With r²SCAN, we obtain for B2 Gd1 Ni2 (No. 15) (transition: Curie) an energy of the spin-disordered state relative to the magnetically ordered state of 5 meV per spin, a ratio of spin-disordered to spin-ordered local moment magnitude of 100 % and a pressure change ΔP induced by magnetic disorder of 0.0 GPa.